Relaxed structures from a DFT study of these cases:
- the reaction GaBr* + Cl* + HBr(g) → GaBr2* + HCl(g) at a top Ga atom (originally bonded to 3 N and 2 Cl) on GaN(0001), with three Cl for every four top Ga atoms
- a top Ga atom (originally bonded to 3 N and 2 Cl) carrying 1 Br (the surface has 1 Cl fewer) on GaN(0001), with three Cl for every four top Ga atoms
- a top Ga atom (originally bonded to 3 N and 2 Cl) carrying 2 Br (the surface has 2 Cl fewer) on GaN(0001), with three Cl for every four top Ga atoms

They can include metastable forms and reference structures, such as a clean host or a free molecule. Learned potentials proposed many of the starting structures, and made any amorphous part.

A slab (Br2Cl7Ga48H9N48), relaxed in r2SCAN+rVV10 with the first 57 atoms held:
114
Lattice="11.0056 0 0 -5.5028 9.5311 0 0 0 32.5" pbc="T T F"
H 1.829 0.009 6
H -0.906 1.589 6
H 1.829 3.167 6
H 7.332 3.187 6
H 4.597 4.766 6
H 7.332 6.345 6
H 1.829 6.364 6
H -0.906 7.943 6
H 1.829 9.522 6
N 7.339 0.003 7.02
N 4.586 1.589 6.954
N 10.085 1.589 7.02
N 1.836 3.18 7.02
N 7.339 3.174 7.02
N -0.917 4.766 6.954
N 4.582 4.766 7.02
N -3.667 6.357 7.02
N 1.836 6.351 7.02
N -0.921 7.943 7.02
N 4.586 7.943 6.954
N -3.667 9.528 7.02
Ga 3.708 0.068 7.603
Ga 0.917 1.589 7.639
Ga 6.341 1.589 7.603
Ga 3.708 3.109 7.603
Ga -1.795 3.245 7.603
Ga 0.838 4.766 7.603
Ga 6.42 4.766 7.639
Ga -1.795 6.286 7.603
Ga 3.708 6.422 7.603
Ga 0.917 7.943 7.639
Ga 6.341 7.943 7.603
Ga 3.708 9.463 7.603
N 3.668 0 9.56
N 9.171 0 9.56
N 0.917 1.589 9.56
N 6.42 1.589 9.56
N -1.834 3.177 9.56
N 3.668 3.177 9.56
N 0.917 4.766 9.56
N 6.42 4.766 9.56
N -1.834 6.354 9.56
N 3.668 6.354 9.56
N -4.586 7.943 9.56
N 0.917 7.943 9.56
Ga 1.834 0 10.198
Ga 7.337 0 10.198
Ga -0.917 1.589 10.198
Ga 4.586 1.589 10.198
Ga 1.834 3.177 10.198
Ga 7.337 3.177 10.198
Ga -0.917 4.766 10.198
Ga 4.586 4.766 10.198
Ga -3.669 6.354 10.198
Ga 1.834 6.354 10.198
Ga -0.917 7.943 10.198
Ga 4.586 7.943 10.198
N -0.897 1.618 12.134
N 4.578 1.592 12.144
N 7.32 3.149 12.144
N 1.842 3.17 12.143
N -0.927 4.771 12.143
N 4.605 4.794 12.134
N -3.662 6.346 12.14
N 1.816 6.328 12.144
N 4.576 7.947 12.143
N -0.898 7.973 12.135
N -3.685 9.506 12.147
N 1.842 9.523 12.142
Ga 3.65 0.012 12.792
Ga 9.19 0.031 12.762
Ga 0.935 1.578 12.797
Ga 6.403 1.556 12.811
Ga 3.689 3.207 12.763
Ga 9.152 3.186 12.788
Ga 0.897 4.734 12.808
Ga 6.439 4.752 12.791
Ga -1.818 6.387 12.758
Ga 3.649 6.364 12.788
Ga 0.936 7.93 12.794
Ga 6.401 7.911 12.808
N 3.618 0.024 14.74
N 9.22 0.083 14.686
N 0.961 1.558 14.741
N 9.12 3.198 14.731
N 3.72 3.257 14.689
N 6.467 4.729 14.732
N -1.792 6.441 14.682
N 3.614 6.374 14.731
N 0.961 7.908 14.738
N 6.376 1.498 14.78
N 0.861 4.681 14.778
N 6.37 7.853 14.776
Ga 4.52 1.609 15.411
Ga -0.877 1.662 15.37
Ga 1.889 3.132 15.401
Ga 7.302 3.11 15.423
Ga -1 4.791 15.389
Ga 4.631 4.841 15.362
Ga -3.616 6.296 15.401
Ga 1.796 6.287 15.424
Ga -0.877 8.013 15.368
Ga 4.511 7.961 15.402
Ga -3.71 9.465 15.422
Ga 1.896 9.472 15.404
Cl -2.337 5.434 17.269
Cl 3.17 8.611 17.273
Cl -0.504 2.363 17.42
Br 3.141 2.362 17.435
Cl 5.106 5.65 17.372
Cl 6.976 2.587 17.519
Cl 1.493 5.737 17.519
Br -0.416 8.781 17.546
Cl -4.043 8.908 17.513

A slab (Br2Cl7Ga48H9N48), relaxed in r2SCAN+rVV10 with the first 57 atoms held:
114
Lattice="11.0056 0 0 -5.5028 9.5311 0 0 0 32.5" pbc="T T F"
H 1.829 0.009 6
H -0.906 1.589 6
H 1.829 3.167 6
H 7.332 3.187 6
H 4.597 4.766 6
H 7.332 6.345 6
H 1.829 6.364 6
H -0.906 7.943 6
H 1.829 9.522 6
N 7.339 0.003 7.02
N 4.586 1.589 6.954
N 10.085 1.589 7.02
N 1.836 3.18 7.02
N 7.339 3.174 7.02
N -0.917 4.766 6.954
N 4.582 4.766 7.02
N -3.667 6.357 7.02
N 1.836 6.351 7.02
N -0.921 7.943 7.02
N 4.586 7.943 6.954
N -3.667 9.528 7.02
Ga 3.708 0.068 7.603
Ga 0.917 1.589 7.639
Ga 6.341 1.589 7.603
Ga 3.708 3.109 7.603
Ga -1.795 3.245 7.603
Ga 0.838 4.766 7.603
Ga 6.42 4.766 7.639
Ga -1.795 6.286 7.603
Ga 3.708 6.422 7.603
Ga 0.917 7.943 7.639
Ga 6.341 7.943 7.603
Ga 3.708 9.463 7.603
N 3.668 0 9.56
N 9.171 0 9.56
N 0.917 1.589 9.56
N 6.42 1.589 9.56
N -1.834 3.177 9.56
N 3.668 3.177 9.56
N 0.917 4.766 9.56
N 6.42 4.766 9.56
N -1.834 6.354 9.56
N 3.668 6.354 9.56
N -4.586 7.943 9.56
N 0.917 7.943 9.56
Ga 1.834 0 10.198
Ga 7.337 0 10.198
Ga -0.917 1.589 10.198
Ga 4.586 1.589 10.198
Ga 1.834 3.177 10.198
Ga 7.337 3.177 10.198
Ga -0.917 4.766 10.198
Ga 4.586 4.766 10.198
Ga -3.669 6.354 10.198
Ga 1.834 6.354 10.198
Ga -0.917 7.943 10.198
Ga 4.586 7.943 10.198
N -0.913 1.617 12.128
N 4.581 1.576 12.146
N 1.865 3.164 12.131
N 7.302 3.165 12.142
N -0.908 4.768 12.139
N 4.592 4.797 12.147
N -3.643 6.337 12.149
N 1.823 6.347 12.141
N 4.578 7.95 12.143
N -0.921 7.954 12.148
N -3.694 9.514 12.136
N 1.846 9.528 12.145
Ga 3.635 0.003 12.789
Ga 9.194 0.027 12.776
Ga 0.922 1.592 12.764
Ga 6.405 1.562 12.814
Ga 3.707 3.189 12.782
Ga 9.14 3.199 12.761
Ga 0.929 4.736 12.774
Ga 6.422 4.768 12.813
Ga -1.804 6.353 12.814
Ga 3.65 6.378 12.808
Ga 0.917 7.943 12.782
Ga 6.408 7.905 12.788
N 9.226 0.092 14.719
N 0.925 1.598 14.696
N 3.761 3.202 14.719
N 9.101 3.23 14.684
N 0.961 4.682 14.714
N 0.918 7.943 14.715
N 6.388 7.855 14.727
N -1.936 9.526 14.742
N 6.386 1.515 14.782
N 6.428 4.768 14.758
N -1.75 6.347 14.784
N 3.617 6.417 14.767
Ga -0.895 1.705 15.331
Ga 1.919 3.125 15.354
Ga 7.287 3.151 15.398
Ga -0.852 4.717 15.422
Ga 4.598 4.834 15.403
Ga -3.619 6.323 15.421
Ga 1.777 6.335 15.386
Ga -0.901 7.987 15.396
Ga -3.779 9.493 15.353
Ga 1.882 9.487 15.383
Ga 4.537 1.541 15.457
Ga 4.555 8.008 15.453
Cl -0.633 2.964 17.253
Cl 0.718 6 17.343
Cl 2.846 8.606 17.285
Cl -4.898 9.234 17.303
Br 2.788 2.425 17.478
Cl 6.982 2.81 17.524
Cl 4.575 5.45 17.496
Cl -3.072 6.257 17.528
Br -0.559 9.21 17.461
